B1 lead selenide, As atom occupying a Se lattice site, 1 in every 16 substituted by MACE-MPA-0 (machine-learned potential) => ΔE_sub 1.58 eV
SnSiGe₂ in Pm, #6, Bi atom occupying a Si lattice site (site 1 of 3), 1 in every 6 substituted by PET-OMAD-S (machine-learned potential) => ΔE_sub 0.78 eV
Ge₃Si₃N₈ in P31c, #159, Sb atom occupying a Si lattice site, 1 in every 6 substituted by PET-OMat-S (machine-learned potential) => ΔE_sub 5.79 eV
willemite-II silicon nitride in I4̄3d, #220, Bi atom occupying a Si lattice site, 1 in every 12 substituted by PBE (remark: doubtful: it includes the strain energy of another functional's geometry) => ΔE_sub 6.75 eV
In2GaN2As in C2, Si substituting for N (next to 2 Ga and 2 In), 1 in 10 by PBEsol => ΔE_sub 0.39 eV
HgMg₂ in Pnma, #62, Sn atom occupying a Hg lattice site, 1 in every 8 substituted by PET-OMat-S (machine-learned potential) => ΔE_sub 0.20 eV
SnSi3Ge4 in R3m, Ga substituting for Si (site 1 of 3), 1 in 12 by optB88-vdW (remark: doubtful: it includes the strain energy of another functional's geometry) => ΔE_sub -0.34 eV
L12 LaSn3 in Pm-3m, Sr substituting for La, 1 in 8 by SevenNet-l3i5 (machine-learned potential) => ΔE_sub 0.78 eV
TaWSeTe₃ in P3m1, #156, In atom occupying a W lattice site, 1 in every 4 substituted by MACE-MPA-0 (machine-learned potential) (remark: doubtful: it includes the strain energy of another functional's geometry) => ΔE_sub 1.57 eV
AlPt₂Mg₃ in Fd3̄m, #227, Au atom occupying a Pt lattice site, 1 in every 8 substituted by PBEsol => ΔE_sub 0.87 eV
HgCdTe₂ in P3m1, #156, Zn atom occupying a Hg lattice site, 1 in every 9 substituted by PET-OMAD-S+D3(BJ) (machine-learned potential) => ΔE_sub -0.50 eV
K₃CsBr₄ in Im3̄m, #229, S atom occupying a Br lattice site, 1 in every 16 substituted by RPBE (remark: doubtful: it includes the strain energy of another functional's geometry) => ΔE_sub 2.86 eV
Nb₄TaHfN₆ in Pm, #6, P atom occupying a N lattice site (next to 1 Hf, 3 Nb and 2 Ta), 1 in every 12 substituted by MACE-MPA-0 (machine-learned potential) => ΔE_sub 2.75 eV
Ga3AsSb2 in Pm, Ge substituting for Ga (site 3 of 6), 1 in 12 by PBE (remark: doubtful: it includes the strain energy of another functional's geometry) => ΔE_sub 0.67 eV
GeSi7 in P3m1, Bi substituting for Ge, 1 in 4 by PBEsol => ΔE_sub 1.57 eV
AlCuGe₂P₄ in I4̄, #82, Sn atom occupying an Al lattice site, 1 in every 4 substituted by PET-MAD-S 1.6 (machine-learned potential) => ΔE_sub 1.57 eV
SiGe in Amm2, #38, Ga atom occupying a Si lattice site (next to 4 Ge), -1.2% (100) biaxial strain ({110} of the parent cubic lattice), 1 out of 16 replaced by PBE => ΔE_sub 0.34 eV
alpha-iron, substitutional Nb dopant, 1 in every 32 substituted by PBEsol => ΔE_sub -0.13 eV
SnSi₂CGe₂ in P1, #1, Bi atom occupying a Sn lattice site (next to 2 C and 2 Ge), 1 in every 6 substituted by LAK (remark: doubtful: it includes the strain energy of another functional's geometry) => ΔE_sub 0.22 eV
AlInCu₂O₄ in P3̄m1, #164, Zn atom occupying an Al lattice site, 1 in every 4 substituted by PBE => ΔE_sub 3.80 eV
AlGaAs₂ in Pmn2₁, #31, Sn atom occupying an Al lattice site, 1 in every 8 substituted by LDA (remark: doubtful: it includes the strain energy of another functional's geometry) => ΔE_sub 1.79 eV
YC₂ (yttrium dicarbide) in Immm, #71, Hf atom occupying an Y lattice site, doped at 1 in 8, biaxially strained by +1% in the (100) plane by PET-OMat-S (machine-learned potential) => ΔE_sub 1.26 eV
Al₂GaInP₄ in R3m, #160, Pb atom occupying an Al lattice site (site 1 of 2), 1 in every 8 substituted by PBEsol => ΔE_sub 2.41 eV
InLiOTe in Pmm2, #25, Sn atom occupying an In lattice site, 1 in every 8 substituted by PBEsol (remark: doubtful: it includes the strain energy of another functional's geometry) => ΔE_sub 0.10 eV